| crystal | space group | functional | result | observed |
|---|---|---|---|---|
| wurtzite GaN | P63mc, No. 186 | DFT (r2SCAN) | density 6.09 g/cm³; energy above competing phases -625 meV/atom; cohesive energy 4.44 eV/atom | density = 6.15 g/cm³ (wurtzite), cohesive energy = 4.48 eV per atom (printed per chemical bond, four bonds per atom pair) |
| W2OsB2 | Pnnm | r2SCAN+rVV10 | density 17.35 g/cm³; energy above competing phases 36 meV/atom; cohesive energy 7.88 eV/atom; states at Fermi level 0.48 per eV per atom | - |